Calculated properties

According to LDA, In/Mo co-substituted rutile TiO2 (2 In and 1 Mo per 16 f.u., each replacing one Ti) (lowest arrangement found, stress-free, space group P1, the ideal rutile cell's axes a ≤ b) (remark: the same calculation in PBEsol on the r2SCAN+rVV10 structure missed its lab check; the rutile cell can't hold a distortion that may lower it) has an ion-clamped dielectric constant in the a direction of 6.92, a bb component of the electronic dielectric tensor of 6.90 and a high-frequency dielectric constant along c of 7.95.
According to rev-vdW-DF2, the band of the free N-H stretch of hydrogen-bonded NH2 bonded to Hf and Si (one mode per cell) at the reacting site after the step N-H* + Hf(NMe2)4 → N-Hf(NMe2)3* + HNMe2 on β-Si3N4(10-10) with NH2 and NH coverages of 4.5 and 4.5 nm⁻² (1.3 nm² cell) (remark: not checked against measurements; the product may have lower forms) has an IR band intensity per simulation cell (electric field along the surface normal) of 0.6 km/mol.